Computed values

1. Ba<sub>2</sub>ZnWO<sub>6</sub> in Fm-3m, no. 225: r²SCAN enthalpy of formation -2.73 eV per atom
2. TiNiZn5 in P4/mmm, +1.6% biaxial strain in the (001) plane: SevenNet-l3i5 (machine-learned potential) ΔE vs. the undeformed cell 1.456 meV/atom, average in-plane normal stress (+ tensile, − compressive) 0.941 GPa
3. Ta2WCo9 in R3m, +1% biaxial strain in the (10-10) plane: GGA-PBEsol density of states within about 0.4 eV of the Fermi energy 0.998 states/eV per atom, ΔE vs. the undeformed cell 3.701 meV/atom, average in-plane normal stress (+ tensile, − compressive) 5.243 GPa
4. Au<sub>8</sub>Ag<sub>3</sub> in C2/m, no. 12, (001)-plane biaxial strain: -3%: PET-MAD-S 1.6 (machine-learned potential) cell volume per atom 17.4 Å^3/atom
5. Ag<sub>5</sub>Al<sub>3</sub> in P3m1, no. 156: EAM (force field) cell volume per atom 16.9 Å^3/atom
6. RbGeCl<sub>3</sub> in R-3, no. 148: HSE enthalpy of formation -1.35 eV per atom
7. Sc3Rh2Pt in P4/mmm: PET-OMAD-S (machine-learned potential) cell volume per atom 16.5 Å^3/atom
8. Hf2TaWCr8 in P-4m2: MACE-MPA-0 (machine-learned potential) bulk modulus K 196 GPa
9. GaAl<sub>2</sub>N<sub>3</sub> in Amm2, no. 38, cell parameters taken from InAl<sub>2</sub>N<sub>3</sub>: HSE average nearest-neighbor distance 1.978 Å, average nearest-neighbor distance at the 5-coordinate Ga site 2.102 Å
10. NbRuIrCu in Pmmm, -1.2% biaxial strain in the (001) plane: optB88-vdW cell volume per atom 14.4 Å^3/atom
11. TiWNiAl5 in P2: r²SCAN density of states within about 0.2 eV of the Fermi energy 0.559 states/eV per atom
12. KNa<sub>2</sub>P in Pmmn, no. 59: PET-OMat-S (machine-learned potential) bulk modulus K 16 GPa